* InAl2Sb3 (P3m1), at 1.5 GPa: MACE-MPA-0+D3(BJ) (machine-learned potential) lowest q = 0 optical phonon frequency ν_opt (minus sign if imaginary) 34.45 cm-1
* HfGeSiS6 (P2): MACE-MPA-0 (machine-learned potential) lowest q = 0 optical phonon frequency ν_opt (minus sign if imaginary) -78.09 cm-1
* Cs2Zn3N2Te (P6/mmm): AM05 lowest q = 0 optical phonon frequency ν_opt (minus sign if imaginary) -50.18 cm-1
* 1T-NbSe2, biaxial ε_∥ = -1%, (0001) plane: PBE+D3(BJ) lowest q = 0 optical phonon frequency ν_opt (minus sign if imaginary) 150.7 cm-1
* WMoO6 (P4/mmm), pressurized to 9 GPa: PBE lowest q = 0 optical phonon frequency ν_opt (minus sign if imaginary) -377.3 cm-1
* zircon (ZrSiO4): r²SCAN lowest q = 0 optical phonon frequency ν_opt (minus sign if imaginary) 138.7 cm-1, mean high-frequency relative permittivity 3.877, polarization-averaged long-wavelength refractive index 1.969, n_e − n_o 0.052; vs measured: electronic permittivity = 3.84 (zircon, at optical frequencies, approximate), refractive index = 1.923 (zircon, white light), size of the birefringence = 0.059 (zircon, at 589 nm)
* BaPI (Cc): PBE lowest q = 0 optical phonon frequency ν_opt (minus sign if imaginary) 33.44 cm-1
* HfTi3O8 (P-42m): r²SCAN lowest q = 0 optical phonon frequency ν_opt (minus sign if imaginary) -169.4 cm-1, mean high-frequency relative permittivity 6.407, polarization-averaged long-wavelength refractive index 2.531, n_e − n_o -0.310
* L12 Ni3Ge, pressurized to 6 GPa: PBEsol lowest q = 0 optical phonon frequency ν_opt (minus sign if imaginary) 183.2 cm-1
* K5NaS3 (P-62m): SevenNet-0 (machine-learned potential) lowest q = 0 optical phonon frequency ν_opt (minus sign if imaginary) -43.71 cm-1
* HgZnS2 (P3m1), +1% (10-10) biaxial strain, out-of-plane dimension fixed: PBEsol lowest q = 0 optical phonon frequency ν_opt (minus sign if imaginary) 41.59 cm-1
* ScAlN2 (P-6m2), [1-100]–[0001] shear strain: +4.5%: LDA lowest q = 0 optical phonon frequency ν_opt (minus sign if imaginary) -61.95 cm-1, mean high-frequency relative permittivity 6.293